{"compound": "4H-SnS₂", "system": "biaxially strained by +1.6% in the (0001) plane, cell otherwise fixed", "experiment": "unstrained SnS2 (CdI2 type, P-3m1): smallest direct gap = 2.88 eV (single crystal, forbidden direct transitions, optical absorption)", "method": "HSE06", "computed Eg (direct) [eV]": 2.275}
{"compound": "rutile VO₂", "system": "-3.6% axial strain in the [001] direction", "method": "MACE-MPA-0 (machine-learned potential)", "energy difference ΔE with respect to the unstrained lattice [meV per atom]": 7.704, "σ (uniaxial, tension positive) [GPa]": -5.902}